DFT results

K2MnP2S6 (P21/c, monoclinic) by r2SCAN+rVV10 -> mean Bader charge (K) 0.85 e, mean Bader charge (Mn) 1.28 e, mean Bader charge (P) 1.37 e, mean Bader charge (S) -0.95 e
Gd7Ti8O26 (P1) by r2SCAN+U -> energy of formation -3.5 eV per atom